When the reaction Ga-O-H* + SiMe3(NMe2) → Ga-O-SiMe3* + HNMe2 (next cycle's ligand exchange; following O-H* + GaMe3 → O-GaMe2* + CH4 and then O-GaMe2* + H2O → O-GaMe(OH)* + CH4 and then O-GaMe(OH)* + H2O → O-Ga(OH)2* + CH4; the grafted Ga is bonded to one O and one OH of the surface) on α-cristobalite SiO₂(101) surface with 4.9 single silanol groups/nm² (cell area 1.63 nm²) is calculated with HSE06-D3(BJ)//r²SCAN+rVV10 with a ωB97M-V cluster correction (remark: r2SCAN+rVV10 missed its lab check on barriers; a higher saddle may lie on the way; the barrier may be largely the molecule's release from another site; the starting surface has a lower form), the activation barrier (from the adsorbed state) is 1.41 eV, the transition-state energy (relative to the separated reactants) is -0.06 eV and the reverse barrier (from the adsorbed products) is 1.10 eV.